Calculated properties

At the revPBE level, MgAl2O4 spinel (Fd-3m) shows a lattice constant a of 8.219 Å. As measured, MgAl2O4 (Fd-3m) has a = 8.09 Å.